compound & space group & system & functional & remark & result \\
\hline
MgSc$_2$GeO$_6$ & R3 & neutral magnesium-on-scandium antisite defect (Mg$_\text{Sc}$) (site 1 of 2), 40-atom host supercell & AM05 & - & net spin moment of the cell 0.995 μB; largest spin moment on one atom 0.101 μB \\
Ba3SiO5 & I4/mcm & Ge substituting for O (next to 6 Ba), 1 in 20 & DFT (PBEsol) & - & net spin moment of the cell 2 μB; largest spin moment on one atom 0.946 μB \\
Cu$_2$CdGeSe$_3$Te & Cm & substitutional bismuth impurity at the tellurium site (Bi$_\text{Te}$), 1 in every 4 substituted & r2SCAN meta-GGA & - & net spin moment of the cell 0.923 μB; largest spin moment on one atom 0.169 μB \\
Mg$_2$PN$_3$ & Cmc2$_1$ & substitutional boron impurity at the phosphorus site (B$_\text{P}$), 1 in every 6 substituted & SCAN & - & net spin moment of the cell 1.991 μB; largest spin moment on one atom 0.482 μB \\
K2PdO2 & Cmc21 & neutral Pd vacancy, 30-atom cell & DFT (PBEsol) & - & net spin moment of the cell 2 μB; largest spin moment on one atom 0.321 μB \\
MgSnN2 & Pna21 & V substituting for Sn, 1 in 8 & AM05+U & - & net spin moment of the cell 1 μB; largest spin moment on one atom 0.986 μB \\
CaMg$_2$PAs & P3m1 & neutral calcium vacancy (V$_\text{Ca}$), 45-atom host supercell & DFT (PBEsol) & doubtful: the moment doesn't fit the electron count, so bands are partly filled on this k-mesh & net spin moment of the cell 1.242 μB; largest spin moment on one atom 0.076 μB \\
Mg$_3$Zn$_4$Se$_7$ & R3m & substitutional bismuth impurity at the selenium site (Bi$_\text{Se}$) (site 7 of 7), 1 in every 21 substituted & DFT (PBEsol) & - & net spin moment of the cell 1 μB; largest spin moment on one atom 0.304 μB \\
AgHg$_2$BS$_4$ & Pmn2$_1$ & substitutional thallium impurity at the mercury site (Tl$_\text{Hg}$), 1 in every 8 substituted & r²SCAN+D4 & - & net spin moment of the cell 0.926 μB; largest spin moment on one atom 0.170 μB \\
epsilon-InSe & - & substitutional rhenium impurity at the indium site (Re$_\text{In}$) (site 1 of 2), 6.25% Re doping & r²SCAN+D3(BJ) & doubtful & net spin moment of the cell 0.000 μB; largest spin moment on one atom 0.000 μB \\
Na$_2$NiVF$_7$ & Imma & neutral vanadium vacancy (Vac$_\text{V}$), 44-atom host supercell & r2SCAN meta-GGA & not the ground state; doubtful: two programs disagree under PBEsol & net spin moment of the cell 11 μB \\
TiGeN2O & Cc & Ga substituting for Ge, 1 in 6 & r2SCAN meta-GGA & - & net spin moment of the cell 1 μB; largest spin moment on one atom 0.224 μB \\
Na$_3$InCl$_6$ & R3 & substitutional mercury impurity at the sodium site (Hg$_\text{Na}$) (site 3 of 3), 1 in every 9 substituted & SCAN & - & net spin moment of the cell 1 μB; largest spin moment on one atom 0.438 μB \\
Sc$_2$S$_3$ & R$\bar{3}$ & substitutional zirconium impurity at the scandium site (Zr$_\text{Sc}$) (site 1 of 3), 1 in every 12 substituted & DFT-LDA & doubtful & net spin moment of the cell 0.006 μB; largest spin moment on one atom 0.001 μB \\
K$_3$NaFe$_2$O$_8$ & P$\bar{3}$m1 & substitutional manganese impurity at the iron site (Mn$_\text{Fe}$), 1 in every 4 substituted & r2SCAN meta-GGA & - & net spin moment of the cell 7 μB; largest spin moment on one atom 1.342 μB \\
Ba$_2$LuTaO$_6$ & Fm$\bar{3}$m & substitutional tungsten impurity at the tantalum site (W$_\text{Ta}$), 1 in every 4 substituted & DFT-LDA & doubtful & net spin moment of the cell 0.329 μB; largest spin moment on one atom 0.215 μB \\
ScIn$_6$GaN$_8$ & C2/m & neutral nitrogen self-interstitial (N$_\text{i}$), 32-atom host supercell & BEEF-vdW & - & net spin moment of the cell 1 μB; largest spin moment on one atom 0.255 μB \\
beta-Sr2SiO4 & P21/c & Ni substituting for Si, 1 in 4 & r2SCAN meta-GGA & - & net spin moment of the cell 4 μB; largest spin moment on one atom 2.003 μB \\
CaSb2O4 & C2/m & neutral H interstitial, 28-atom cell & rVV10 & doubtful: the cell isn't fully relaxed & net spin moment of the cell 0.987 μB; largest spin moment on one atom 0.054 μB \\
L12 CoPt$_3$ & - & substitutional magnesium impurity at the platinum site (Mg$_\text{Pt}$), 1 in every 24 substituted & DFT (PBEsol) & doubtful & net spin moment of the cell 21 μB \\
MnBi$_2$GeS$_6$ & R3 & neutral bismuth vacancy (V$_\text{Bi}$) (site 1 of 2), 30-atom host supercell & rMS-RPBEl & not the ground state; doubtful: the cells may differ in a second way, such as a distortion that only some of them made, so their differences needn't come from the stated change & net spin moment of the cell 10 μB; largest spin moment on one atom 4.155 μB \\
ordered In$_{0.75}$Ga$_{0.25}$P & Pm & substitutional ruthenium impurity at the gallium site (Ru$_\text{Ga}$), 1 in every 4 substituted & r²SCAN+rVV10 & - & net spin moment of the cell 0.926 μB; largest spin moment on one atom 0.385 μB \\
NaRhSe2 & R3m & Cl substituting for Se (site 1 of 2), 25% Cl & r2SCAN meta-GGA & doubtful & net spin moment of the cell 0.225 μB; largest spin moment on one atom 0.170 μB \\
Rb$_4$In$_2$S$_5$ & P$\bar{1}$ & substitutional nitrogen impurity at the sulfur site (N$_\text{S}$) (site 3 of 5), 10% N doping & PBEsol+D3(BJ) & - & net spin moment of the cell 1 μB; largest spin moment on one atom 0.904 μB \\